O(2×1)/Mo(110) with threefold-hollow adsorption at θ_O = 0.5, surface Mo atom (bonded to 2 O and 10 Mo, and to N of the adsorbate; 1.0 Å below the adsorbate-free surface's top heavy atom) beside intact adsorbed imidazole, adsorbate coverage of 0.89 per nm²; PBEsol ΔSCF on r2SCAN+rVV10 geometries (remark: its lab check passed, but had no case like this; at best metastable, as a reacted form is lower); Mo 3d5/2 binding energy (referenced to the Fermi level, calibrated to one measured line): 228.37 eV; binding energy offset of the molybdenum 3d5/2 photoemission peak from the substrate's own peak: 0.47 eV